First-principles data

MACE-MPA-0 (machine-learned potential) run on Nb4AlC3 MAX phase finished: V/N = 13.1 Å³ per atom